zinc-blende GaP, interstitial H atom adjacent to substitutional Si on the Ga site (H_i–Si_Ga), charge +1, spin 1/2, about C3v symmetry, nucleus: Ga with 4 P at 2.35 to 2.36 Å, 5.68 Å from the atom with the most spin, mean of 3 alike / HSE (remark: this charge is never the stable one; the isotropic part lacks core polarization) / smallest-magnitude principal value of the ⁶⁹Ga hyperfine tensor: 28.6 MHz / ⁶⁹Ga principal hyperfine coupling constant (second largest in magnitude): 28.7 MHz / principal value of A(⁶⁹Ga) with the greatest magnitude: 35.3 MHz
β-Ga2O3, substitutional Ti on the Ga site adjacent to substitutional Al on the Ga site (Ti_Ga–Al_Ga), charge 0, spin 1/2, on the Ga site with 6 O at a mean 2.00 Å and the Ga site with 6 O at a mean 2.00 Å, about C1 symmetry, nucleus: Ga with 4 O at 1.83 to 1.87 Å, 3.44 Å from the atom with the most spin / HSE (remark: rough, as it's sensitive to the k-mesh; the isotropic part lacks core polarization) / smallest-magnitude principal value of the ⁶⁹Ga hyperfine tensor: 9.38 MHz / ⁶⁹Ga principal hyperfine coupling constant (second largest in magnitude): 9.64 MHz / principal value of A(⁶⁹Ga) with the greatest magnitude: 11.3 MHz
hexagonal GaN, Ga-site vacancy adjacent to substitutional Mn on the Ga site (V_Ga–Mn_Ga), charge +1, spin 2, about C1 symmetry, nucleus: Ga with 4 N at 1.93 to 1.96 Å, 6.11 Å from the atom with the most spin / HSE (remark: a state with opposed spins is lower; the ground state is unsure; the isotropic part lacks core polarization) / smallest-magnitude principal value of the ⁶⁹Ga hyperfine tensor: -24.2 MHz / ⁶⁹Ga principal hyperfine coupling constant (second largest in magnitude): -24.7 MHz / principal value of A(⁶⁹Ga) with the greatest magnitude: -25.2 MHz
zinc-blende GaAs, Ga-site vacancy adjacent to As on the Ga site (V_Ga–As_Ga), charge -2, spin 1/2, about Cs symmetry, nucleus: Ga with 4 As at 2.45 to 2.46 Å, 6.11 Å from the atom with the most spin, mean of 2 alike / HSE (remark: the isotropic part lacks core polarization) / smallest-magnitude principal value of the ⁶⁹Ga hyperfine tensor: 52.7 MHz / ⁶⁹Ga principal hyperfine coupling constant (second largest in magnitude): 53.0 MHz / principal value of A(⁶⁹Ga) with the greatest magnitude: 57.7 MHz
diamond cubic Si in Fd-3m, Au on Si's site next to Ga on Si's site, charge +1, spin 1/2, about Cs symmetry, nucleus: Ga with 3 Si at 2.39 to 2.40 Å and 1 Au at 2.64 Å, part of the defect, 4.08 Å from the atom with the most spin / HSE (remark: the isotropic part lacks core polarization) / smallest-magnitude principal value of the ⁶⁹Ga hyperfine tensor: -17.6 MHz / ⁶⁹Ga principal hyperfine coupling constant (second largest in magnitude): -33.5 MHz / principal value of A(⁶⁹Ga) with the greatest magnitude: -36.6 MHz
InGaZnO4 in P2/m, W on In's site next to a vacancy of Zn, Ga and Zn ordered in rows, charge 0, spin 1/2, on the In site with 6 O at a mean 2.19 Å, about C1 symmetry, nucleus: Ga with 5 O at 1.86 to 2.04 Å, 3.15 Å from the atom with the most spin / HSE (remark: sensitive to the k-mesh; the isotropic part lacks core polarization) / smallest-magnitude principal value of the ⁶⁹Ga hyperfine tensor: 163 MHz / ⁶⁹Ga principal hyperfine coupling constant (second largest in magnitude): 163 MHz / principal value of A(⁶⁹Ga) with the greatest magnitude: 170 MHz
zinc-blende Si0.5Ge0.5 in F-43m, cubic, interstitial H atom adjacent to substitutional Ga on the Si site (H_i–Ga_Si), an ordered alloy, charge -1, spin 1/2, about Cs symmetry, nucleus: Ga with 4 Ge at 2.40 to 2.41 Å, part of the defect, 4.36 Å from the atom with the most spin / HSE (remark: this charge is never the stable one; probably depends on the cell's size; the isotropic part lacks core polarization) / smallest-magnitude principal value of the ⁶⁹Ga hyperfine tensor: -4.57 MHz / ⁶⁹Ga principal hyperfine coupling constant (second largest in magnitude): -5.61 MHz / principal value of A(⁶⁹Ga) with the greatest magnitude: -6.71 MHz